WSe2, doped with 10^20.5 cm⁻³ Nb, grown at 1100 °C with anion share 0.8 and 10^−1.5 bar of hydrogen, annealed at 475 °C by our DFT code (r2SCAN) -> log10 of the hole concentration in cm⁻³ 20.50, acceptor level above the valence band maximum 0.0823 eV, log10 dopant solubility [cm^-3] 21.03, dopant supersaturation -0.348 eV
SnS, doped with 10^19.7 cm⁻³ Na, grown at 300 °C with anion share 1 by our DFT code (r2SCAN) -> log10 of the hole concentration in cm⁻³ 19.74, acceptor level above the valence band maximum 0.00141 eV, dopant supersaturation -0.114 eV
Al-doped 4H-SiC (N_Al = 10^20.15 cm⁻³, T$_{growth}$ = 2100 °C, anion share = 1) by HSE06 defect energies in mass action -> log10 of the hole concentration in cm⁻³ 19.13, log10 dopant solubility [cm^-3] 20.20, dopant supersaturation -0.0406 eV
CuAlO$_2$ doped with magnesium (10^20.3 atoms/cm³) and silver (10^16 atoms/cm³) at a growth temperature of 1100 °C, an anion share of 0.2 and a copper share of 0.9 by VASP (PBEsol with hybrid band edges) -> log10 of the hole concentration in cm⁻³ 17.60, log10 of the compensating charge concentration in cm⁻³ 16.29, dopant supersaturation 0.0332 eV
240 °C-grown CuI + 20% CuBr alloy (anion share 0.81, Li dopant at 10^16.5 atoms/cm³) by VASP (PBEsol with hybrid band edges) -> log10 of the hole concentration in cm⁻³ 18.59, acceptor level above the valence band maximum 0.167 eV, log10 of the compensating charge concentration in cm⁻³ 17.35
crystal of Cu$_2$O with magnesium doping of 10^16.6 per cm³, thermally annealed at 700 °C following 880 °C growth at anion share 1 under hydrogen at 10^−1 bar by our DFT code (r2SCAN) (remark: hydrogen from H2 or its compound with the anion, whichever gives it the lower chemical potential) -> log10 of the hole concentration in cm⁻³ 20.26, acceptor level above the valence band maximum 0.145 eV
CuI, doped with 10^17 cm⁻³ Na, grown at 350 °C with anion share 0.7 by HSE (33% exact exchange) defect energies in mass action -> log10 of the hole concentration in cm⁻³ 19.96, log10 dopant solubility [cm^-3] 14.64, dopant supersaturation 0.292 eV
GaAs, doped with 10^19.2 cm⁻³ Be, grown at 900 °C with anion share 0.7 and 10^−1 bar of hydrogen, annealed at 400 °C by HSE (33% exact exchange) defect energies in mass action -> log10 of the hole concentration in cm⁻³ 19.20, dopant supersaturation -0.346 eV
silicon containing 10^18.7 gallium atoms per cm³, grown in a 10^−1 bar hydrogen atmosphere at 520 °C and then heat-treated at 300 °C by VASP (PBEsol with hybrid band edges) -> log10 of the hole concentration in cm⁻³ 18.57, acceptor level above the valence band maximum 0.0431 eV, log10 of the compensating charge concentration in cm⁻³ 12.12, dopant supersaturation 0.163 eV
ZnTe, doped with 10^18.3 cm⁻³ As, grown at 1000 °C with anion share 0.5 and 10^−1 bar of hydrogen, annealed at 500 °C by VASP (PBEsol) -> log10 of the hole concentration in cm⁻³ 18.94, acceptor level above the valence band maximum 0.0447 eV, log10 dopant solubility [cm^-3] 20.22, dopant supersaturation -0.800 eV
700 °C-grown GaSb + 45% GaAs alloy (anion share 0.55, Zn dopant at 10^19.89 atoms/cm³) by our DFT code (r2SCAN) -> log10 of the hole concentration in cm⁻³ 19.89, log10 of the compensating charge concentration in cm⁻³ 13.33, log10 dopant solubility [cm^-3] 20.68, dopant supersaturation -0.463 eV
lithium-doped SnO with a dopant concentration of 10^19.6 cm⁻³, grown at 700 °C and anion share 1 by our DFT code (r2SCAN) -> log10 of the hole concentration in cm⁻³ 19.62, dopant supersaturation -0.204 eV
niobium-doped MoS$_2$ with a dopant concentration of 10^20.32 cm⁻³, grown at 1100 °C and anion share 0.85 by VASP (PBEsol) -> log10 of the hole concentration in cm⁻³ 20.32, dopant supersaturation -0.482 eV
400 °C-annealed GaAs with an AlAs content of 35% and zinc doping of 10^18.4 cm⁻³ (growth conditions: 800 °C, anion share 0.6, 10^−1 bar hydrogen) by our DFT code (r2SCAN) -> log10 of the hole concentration in cm⁻³ 18.20, acceptor level above the valence band maximum 0.0438 eV, dopant supersaturation -0.901 eV
600 °C-grown GaAs + 40% GaP alloy (anion share 0.7, Be dopant at 10^17.9 atoms/cm³) by HSE (33% exact exchange) defect energies in mass action -> log10 of the hole concentration in cm⁻³ 17.83, log10 of the compensating charge concentration in cm⁻³ 13.52
Ge–35% Si alloy with Ga and Sn concentrations of 10^20.12 and 10^20 cm⁻³ respectively, grown at 550 °C and a hydrogen partial pressure of 10^0 bar by our DFT code (r2SCAN) -> log10 of the hole concentration in cm⁻³ 20.12, dopant supersaturation -0.0347 eV